Crystal, System, Functional, Remark, log10(k/s⁻¹) from the adsorbed state at 250 °C
amorphous SiO2 with 4.1 OH per nm², "reaction [C2H3O2]* + Hf(OtBu)4 → OtBu* + [C2H3O2]Hf(OtBu)3 (Hf(OtBu)4 = tetrakis(tert-butoxo)hafnium) at a full inhibitor layer of acetic acid (bound by AcOH + OH* → C2H3O2* + H2O; 3.4 per nm²), less one molecule per cell,, 1.45 nm² cell, gas at 10 Pa", transition-state theory on ωB97M-V//r2SCAN+rVV10, not checked against measurements; one patch of a glass that a learned potential made; the slab has a lower form; with estimated vibrations, 5.9
amorphous HfO2 with 6.7 OH per nm², "reaction O-H* + HfCp(OMe)3 → O-Hf(OMe)3* + CpH (HfCp(OMe)3 = (cyclopentadienyl)trimethoxohafnium), 1.19 nm² cell, gas at 10 Pa", transition-state theory on HSE06-D3(BJ)//r2SCAN+rVV10, r2SCAN+rVV10 missed its lab check on sticking probabilities; one patch of a glass that a learned potential made; with estimated vibrations, 3.2
a-Al2O3 (7.2 OH/nm²), "reaction Mo(cht)(CO)3 → Mo(cht)(CO)2* + CO (Mo(cht)(CO)3 = tricarbonyl(cycloheptatriene)molybdenum) at a full inhibitor layer of butylphosphonic acid (bound by BuPO3H2 + OH* → PC4H10O3* + H2O; 5.4 per nm²), 1.11 nm² cell, gas at 10 Pa", transition-state theory on optB88-vdW//r2SCAN+rVV10, "not checked against measurements; from a constrained structure, not a true saddle; one patch of a glass that a learned potential made; the reference layer relaxed to a lower form; the slab has a lower form; with estimated vibrations", -123.0
clean W(110), "reaction HfI4 → HfI3* + I* at a full inhibitor layer of (dimethylamino)trimethylsilane (bound by SiMe3(NMe2) → SiC5H14N* + ½ H2; 2.0 per nm²), 1.48 nm² cell, gas at 10 Pa", transition-state theory on rev-vdW-DF2//r2SCAN+rVV10, "not checked against measurements; from a constrained structure, not a true saddle; the inhibitors move aside, over an unknown barrier; the rate leaves out the wait in a deeper state, so may be far too fast; the top may be a constrained point on the way into the layer; with estimated vibrations", 11.3